Simulation summary

- AlBeZnLiS4 (space group Pc): r2SCAN electron DOS mass 0.41 m_e, hole density-of-states effective mass 1.89 m_e, smallest splitting between the lowest and next conduction bands near the conduction band minimum 0.37 eV, electron effective mass in the lightest direction 0.25 m_e, electron effective mass in the heaviest direction 0.59 m_e, smallest principal effective mass of holes 1.18 m_e
- BeGaSiN3 (space group P21): a calculation of effective masses (r2SCAN on HSE06's structure, without spin-orbit coupling) electron DOS mass 0.39 m_e, hole density-of-states effective mass 1.93 m_e, mean hole effective mass mh* 1.51 m_e, smallest splitting between the lowest and next conduction bands near the conduction band minimum 0.89 eV, electron effective mass in the lightest direction 0.37 m_e, electron effective mass in the heaviest direction 0.43 m_e
- Cu2Al2TeS3 (space group C2): r2SCAN electron DOS mass 0.28 m_e, hole density-of-states effective mass 1.10 m_e, smallest splitting between the lowest and next conduction bands near the conduction band minimum 0.97 eV, electron effective mass in the lightest direction 0.27 m_e, electron effective mass in the heaviest direction 0.33 m_e, energy separation between the CBM and the opposite-spin conduction band edge 0.00 eV
- Sn2MgAg2Cl8 (space group Pnn2): r2SCAN+rVV10, without spin-orbit coupling, at 300 K electron DOS mass 1.81 m_e, hole density-of-states effective mass 0.98 m_e
- silver tricyanomethanide (space group Ima2): r2SCAN+rVV10 electron DOS mass 12.56 m_e, hole density-of-states effective mass 6.17 m_e, smallest splitting between the lowest and next conduction bands near the conduction band minimum 0.00 eV, electron effective mass in the lightest direction 3.37 m_e, electron effective mass in the heaviest direction 19.38 m_e, energy separation between the CBM and the opposite-spin conduction band edge 0.00 eV
- BeAg2SiSe2S2 (space group Pc): r2SCAN+rVV10, without spin-orbit coupling, at 300 K electron DOS mass 0.23 m_e, hole density-of-states effective mass 1.30 m_e
- CuMgBeAlS4 (space group I-4): r2SCAN electron DOS mass 0.44 m_e, hole density-of-states effective mass 7.58 m_e, smallest splitting between the lowest and next conduction bands near the conduction band minimum 0.56 eV, electron effective mass in the lightest direction 0.37 m_e, electron effective mass in the heaviest direction 0.63 m_e, energy separation between the CBM and the opposite-spin conduction band edge 0.00 eV
- AgLaO2 (space group R-3m): r2SCAN, without spin-orbit coupling, at 300 K electron DOS mass 0.82 m_e, hole density-of-states effective mass 17.98 m_e
- silicon carbide (space group Pnma): r2SCAN electron DOS mass 0.62 m_e, hole density-of-states effective mass 1.88 m_e, smallest splitting between the lowest and next conduction bands near the conduction band minimum 0.00 eV, electron effective mass in the lightest direction 0.28 m_e, electron effective mass in the heaviest direction 0.46 m_e, energy separation between the CBM and the opposite-spin conduction band edge 0.00 eV; vs lab value: SiC (α, wurtzite, P63mc): electron mass 0.6 m_e
- scandium tellurate (space group P321): r2SCAN+rVV10 electron DOS mass 0.97 m_e, hole density-of-states effective mass 11.96 m_e, smallest splitting between the lowest and next conduction bands near the conduction band minimum 0.32 eV, electron effective mass in the lightest direction 0.82 m_e, electron effective mass in the heaviest direction 1.49 m_e, energy separation between the CBM and the opposite-spin conduction band edge 0.00 eV